First-principles data

Q: What does hybrid DFT (HSE06) give for monoclinic GaMgAgTe3 in Cm, No. 8?
A: The calculated band gap is 1.0 eV.

Task: estimate the r2SCAN+rVV10 result for tetragonal Hg2GeSiP4 in I-4, No. 82.
Answer: density 6.04 g/cm³, energy above competing phases 7 meV/atom and cohesive energy 3.13 eV/atom

Q: What does DFT (r2SCAN) give for hexagonal AlTaHfC in P6_3mc, No. 186?
A: The formation energy is -0.7 eV/atom.

Q: What does hybrid DFT (HSE06) give for monoclinic TaLuO4 in P2/c, No. 13?
A: The magnetic moment is 0.0 μB/atom.

Q: What does DFT (PBEsol) give for La4In2O in I4/mmm?
A: The volume is 29 Å³/atom.

Task: estimate the DFT (r2SCAN) result for trigonal Al2Fe3Ge in P-3m1, No. 164.
Answer: density 6.67 g/cm³, energy above competing phases 132 meV/atom, cohesive energy 4.24 eV/atom and states at Fermi level 0.67 per eV per atom

Q: What does OFR2 give for tetragonal BeNi4Co in P4/mmm, No. 123?
A: The density is 8.50 g/cm³ and the states at Fermi level is 0.79 per eV per atom.

Task: estimate the DFT (r2SCAN) result for the (021) surface of SrPt3O6 in Cmmm.
Answer: surface energy 0.9 J/m2

Task: estimate the DFT (r2SCAN) result for AgMg2F5 in Cmcm.
Answer: bulk modulus 77 GPa

Task: estimate the Boltzmann equation in r2SCAN result for Al2SiS in I-42d.
Answer: share of the lattice thermal conductivity that is tunnelling between modes at 300 K by the Boltzmann equation in r2SCAN 1.30 %, ratio of the best direction's lattice thermal conductivity to the worst's at 300 K by the Boltzmann equation in r2SCAN 1.02, lattice thermal conductivity in its worst direction at 300 K by the Boltzmann equation in r2SCAN 23.66 W/(m K), mean width of the phonons, as a share of their frequency, at 300 K by the Boltzmann equation in r2SCAN 0.85 %, mean lattice thermal conductivity at 300 K by the Boltzmann equation in r2SCAN 24.00 W/(m K) and mean lattice thermal conductivity in r2SCAN at 300 K in grains of 20 nm 5.98 W/(m K)

Q: What does isotropic Eliashberg theory in r2SCAN give for orthorhombic Al2Ni5Ge in Cmmm, No. 65 (spin-orbit: if heavy)?
A: The superconducting temperature by isotropic Eliashberg theory is 0.0 K.

Q: What does r2SCAN+rVV10 give for monoclinic Cd4GeSe6 in Cc, No. 9?
A: The lattice thermal conductivity in its best direction at 300 K by the Boltzmann equation in r2SCAN is 0.85 W/(m K).